Q: What does r2SCAN give for hexagonal Ca3GaN3 (#176)?
A: The high-frequency dielectric constant is 5.83, the lowest zone-centre optical mode frequency is 135 cm-1, the frequency of the highest optical mode at the Γ point (LO–TO splitting included) is 672 cm-1, the lowest polar phonon frequency is 176 cm-1 and the static birefringence Δn(0) is 0.